{"formula": "polar orthorhombic ZrO2 (space group 29) with cation-site La at 6.25% and compensating O vacancies on 1.56% of the O sublattice", "case": "in-plane lattice fixed to the polar phase's (001) plane at -2% biaxial strain, most stable orientation of this phase, one Zr30La2O63 special quasirandom structure", "xc": "r²SCAN+rVV10", "average QTAIM atomic charge of La [e]": 2.14, "average QTAIM atomic charge of Zr [e]": 2.68, "average QTAIM atomic charge of O [e]": -1.34}
{"formula": "quartz (SiO2)", "sg": "No. 154", "case": "sulfur incorporated on the oxygen sublattice neighboring aluminum incorporated on the silicon sublattice, lowest formation energy configuration for each q", "xc": "r2SCAN", "remark": "not checked against measurements", "relaxation volume for q = +1, E_F at the VBM [Å3]": 2.7, "relaxation volume in charge state +1 with the Fermi level at the conduction band minimum [Å3]": 17.6, "rate of change of the formation energy with equibiaxial tensile strain in (001), charge +1, Fermi level at the top of the valence band [meV/%]": 32, "dE_f/dε for uniaxial stress ∥ [100] (ε > 0 in tension, q = +1, E_F = E_VBM, min. over orientations) [meV/%]": -71, "upper limit over orientations of the formation energy vs. tensile strain slope, uniaxial stress along [100], charge +1, Fermi energy at the valence band edge [meV/%]": 61}
{"formula": "Ga-Zn-O in the amorphous phase (Ga:Zn at. ratio 1:1)", "case": "Zn atom (bonded to 4 O; 3.64 Å from the defect) at interstitial H (charge -1; as H on metal; nearest metals Ga at 1.5 Å, Zn at 2.1 Å, Ga at 2.7 Å, Zn at 2.9 Å and Ga at 3.1 Å)", "xc": "r2SCAN", "remark": "such values missed their lab check; a learned potential made the glass; usually not the lowest form at this charge", "C_Q (e²qQ/h) of ⁶⁷Zn [MHz]": -20.1, "quadrupolar asymmetry parameter η_Q": 0.16}
{"formula": "Ru2Al3", "sg": "No. 139", "case": "potassium diffusion by exchange with a vacancy, substitutional on the Ru site, paired with V_Ru", "xc": "RPBE on r²SCAN geometries", "remark": "not checked against measurements; may not be converged with the cell's size", "solute–vacancy binding enthalpy at 0 K (positive when the pair is bound) [eV]": 1.92}